First-principles data

When the reaction [C2H3O2]* + Zr(NMe2)4 → NMe2* + [C2H3O2]Zr(NMe2)3* (Zr(NMe2)4 = tetrakis(dimethylamido)zirconium) at a full inhibitor layer of acetic acid (bound by AcOH → C2H3O2* + ½ H2; 6.7 per nm²), less one molecule per cell, on clean copper (111) surface (1.48 nm² cell) is calculated with r2SCAN+rVV10 (remark: not checked against measurements; from a constrained structure, not a true saddle; the top may be a constrained point on the way into the layer), the transition-state energy (relative to the separated reactants) is -0.16 eV.

When the reaction OH* + imidazole → N2C3H3* + H2O on a-SiO₂ with a surface OH coverage of 4.1 per nm² (1.45 nm² cell) is calculated with optB88-vdW//r2SCAN+rVV10 (remark: r2SCAN+rVV10 missed its lab check on barriers; one patch of a glass that a learned potential made; the reference surface relaxed to a lower form; the slab has a lower form), the transition-state energy (relative to the separated reactants) is 0.70 eV.

We ran r2SCAN+rVV10 on the reaction [C6H5S]* + HfCp(NMe2)3 → NMe2* + [C6H5S]Hf(C5H5)(NMe2)2 (HfCp(NMe2)3 = (cyclopentadienyl)tris(dimethylamido)hafnium) at a full inhibitor layer of benzenethiol (bound by PhSH + NH2* → C6H5S* + NH3; 3.4 per nm²) on amorphous Si3N4 with 4.3 NH2 and 4.3 NH per nm² (1.16 nm² cell) (remark: not checked against measurements; from a constrained structure, not a true saddle; its edge-sharing tetrahedra may be unusually reactive; one patch of a glass that a learned potential made; the slab has a lower form) and found that its transition-state energy (relative to the separated reactants) is 4.97 eV and its activation barrier (from the adsorbed state) is 5.70 eV.

We ran r2SCAN+rVV10 on the reaction Zr(NMe2)4 → Zr(NMe2)3* + NMe2* (Zr(NMe2)4 = tetrakis(dimethylamido)zirconium) at a full inhibitor layer of butanethiol (bound by BuSH → C4H9* + S* + ½ H2; 2.7 per nm²) on clean tungsten (110) surface (1.48 nm² cell) (remark: not checked against measurements; from a constrained structure, not a true saddle; the inhibitors move aside, over an unknown barrier; the top may be a constrained point on the way into the layer) and found that its transition-state energy (relative to the separated reactants) is 0.26 eV, its activation barrier (from the adsorbed state) is 0.82 eV and its shift of the transition-state energy by the inhibitor (inhibited less uninhibited surface, each at its best site) is 3.97 eV.